1. ferroelectric orthorhombic hafnium dioxide, vacancy–F complex (Va_Hf–F_O): HSE06 (remark: F_O–v_Hf(-5) may not be converged; F_O–v_Hf can rearrange into a lower defect) E(5-/3-) - E_VBM 6.07 eV, E_CBM - E(5-/3-) 0.02 eV